Formula, Symmetry, Case, Functional, Calculated smallest direct gap [eV], experiment
Li2ZrSO6, R3, -, TPSS, 3.455, -
B1 sodium bromide, -, "biaxial ε∥ = +3%, (001) plane", GW (G0W0 from PBE), 6.407, unstrained NaBr (Fm-3m): band gap = 7.4 eV
hexagonal lanthanum oxide, "P-3m1, no. 164", "biaxial ε∥ = -1.6%, (0001) plane", TPSS, 4.152, "La2O3 (C-form, Ia-3): optical gap = 5.6 eV (film, onset of strong absorption, UV absorption edge)"
rutile tin dioxide, -, "biaxial ε∥ = +1.2%, (110) plane", HSE06@PBE, 2.097, "unstrained SnO2 (rutile, P42/mnm): band gap = 3.7 eV"